| crystal | symmetry | functional | remark | result |
|---|---|---|---|---|
| ZnGeO3 | R-3c | PBEsol | - | G_VRH 36.53 GPa; E_Hill 99.68 GPa; C11 238.6 GPa; C12 143.5 GPa; C13 71.99 GPa |
| Zn5SeTe4 | No. 44 | PET-OMat-S (machine-learned potential) | - | G_VRH 21.79 GPa; E_Hill 56.13 GPa; VRH Poisson's ratio 0.288; longitudinal sound velocity v_l (polycrystalline) 3.690 km s⁻¹; polycrystalline transverse sound velocity 2.014 km s⁻¹; elastic Debye temperature θ_D 219.4 K |
| YTeF | No. 186 | PET-MAD-S 1.6 (machine-learned potential) | - | G_VRH 25.27 GPa; E_Hill 66.86 GPa; C11 106.9 GPa; C12 42.90 GPa; C13 31.97 GPa; C33 141.0 GPa |
| Ta2W2Mo | C2/m | EAM (force field) | - | G_VRH 109.1 GPa; E_Hill 285.5 GPa; VRH Poisson's ratio 0.308; longitudinal sound velocity v_l (polycrystalline) 4.877 km s⁻¹; polycrystalline transverse sound velocity 2.568 km s⁻¹; elastic Debye temperature θ_D 335.3 K |
| KCaAs (potassium calcium arsenide) | No. 129 | PBEsol | - | G_VRH 11.08 GPa; E_Hill 28.77 GPa; C11 48.16 GPa; C12 3.54 GPa; C13 17.85 GPa |
| Zr-Al-In compound Zr2AlIn | No. 47 | PET-OMAD-S (machine-learned potential) | - | G_VRH 52.59 GPa; E_Hill 134.4 GPa; VRH Poisson's ratio 0.278; longitudinal sound velocity v_l (polycrystalline) 5.036 km s⁻¹; polycrystalline transverse sound velocity 2.794 km s⁻¹; elastic Debye temperature θ_D 341.4 K |
| CdGa4Bi4Se (cadmium gallium bismuth selenide) | No. 160 | MACE-MPA-0 (machine-learned potential) | - | G_VRH 16.53 GPa; E_Hill 43.84 GPa; C11 69.06 GPa; C12 31.12 GPa; C13 26.12 GPa; C33 73.14 GPa |
| Cu2ScGaS4 | I-4 | MACE-MPA-0 (machine-learned potential) | - | G_VRH 19.47 GPa; E_Hill 53.34 GPa; C11 80.68 GPa; C12 60.02 GPa; C13 60.12 GPa; C33 92.01 GPa |
| V3Ir5 | Amm2 | MACE-MPA-0 (machine-learned potential) | - | G_VRH 138.9 GPa; E_Hill 359.7 GPa; VRH Poisson's ratio 0.295; longitudinal sound velocity v_l (polycrystalline) 5.376 km s⁻¹; polycrystalline transverse sound velocity 2.897 km s⁻¹; elastic Debye temperature θ_D 399.8 K |
| Y3GaAlN5 (yttrium gallium aluminum nitride) | No. 160 | PET-OMat-S (machine-learned potential) | - | G_VRH 34.61 GPa; E_Hill 94.67 GPa; C11 180.8 GPa; C12 83.35 GPa; C13 75.64 GPa; C33 249.7 GPa |
| Sr4AsBiO | No. 107 | PET-MAD-S 1.6 (machine-learned potential) | - | G_VRH 29.11 GPa; E_Hill 70.02 GPa; C11 84.64 GPa; C12 20.93 GPa; C13 17.80 GPa; C33 72.23 GPa |
| PbCd5Se6 | C2/m | PBEsol | - | G_VRH 30.30 GPa; E_Hill 79.00 GPa; VRH Poisson's ratio 0.303; longitudinal sound velocity v_l (polycrystalline) 3.805 km s⁻¹; polycrystalline transverse sound velocity 2.021 km s⁻¹; elastic Debye temperature θ_D 235.8 K |
| CoFeB2 (cobalt iron boride) | No. 38 | HSE06 | doubtful | G_VRH 150.3 GPa; E_Hill 372.9 GPa; VRH Poisson's ratio 0.240; longitudinal sound velocity v_l (polycrystalline) 7.912 km s⁻¹; polycrystalline transverse sound velocity 4.625 km s⁻¹; elastic Debye temperature θ_D 761.6 K |
| CsNdSe2 | R-3m | SevenNet-l3i5 (machine-learned potential) | - | G_VRH 15.59 GPa; E_Hill 39.80 GPa; C11 52.91 GPa; C12 16.99 GPa; C13 19.73 GPa; C33 48.82 GPa |
| CsIrS2 (cesium iridium sulfide) | No. 160 | PET-OMAD-S (machine-learned potential) | - | G_VRH 41.23 GPa; E_Hill 104.5 GPa; C11 157.5 GPa; C12 54.74 GPa; C13 38.06 GPa; C33 110.4 GPa |
| LiBa2NbO6 | Fm-3m | PBEsol | - | G_VRH 30.39 GPa; E_Hill 81.58 GPa; C11 119.3 GPa; C12 69.77 GPa; C44 34.86 GPa; VRH Poisson's ratio 0.342 |